DFT results

orthorhombic Ca2Pb (Pnma) was studied in r²SCAN, where its bandgap pressure coefficient αP equals -128 meV/GPa, its computed V(dE_g/dV) equals 3.74 eV, its computed hydrostatic deformation potential of the lowest direct gap (dE/d ln V) equals 3.74 eV and its bulk modulus of elasticity equals 29.3 GPa.

K2Zn2(SO4)3 (P213) was studied in r²SCAN, where its bandgap pressure coefficient αP equals 107 meV/GPa, its computed V(dE_g/dV) equals -6.57 eV, its computed hydrostatic deformation potential of the lowest direct gap (dE/d ln V) equals -7.01 eV and its bulk modulus of elasticity equals 61.7 GPa.

tetragonal InGeNbO6 (P42nm) was studied in r²SCAN, where its bandgap pressure coefficient αP equals 5.6 meV/GPa, its computed V(dE_g/dV) equals -1.21 eV, its computed hydrostatic deformation potential of the lowest direct gap (dE/d ln V) equals -1.21 eV and its bulk modulus of elasticity equals 216 GPa.

As measured, ZnS (phase not stated) has a bulk modulus of 77.1 GPa. As measured, ZnS (β, F-43m) has a pressure slope of the gap of 57 meV/GPa. ZnS (P3m1) was studied in r²SCAN, where its bandgap pressure coefficient αP equals 58.7 meV/GPa, its computed V(dE_g/dV) equals -4.61 eV, its computed hydrostatic deformation potential of the lowest direct gap (dE/d ln V) equals -4.61 eV and its bulk modulus of elasticity equals 78.5 GPa.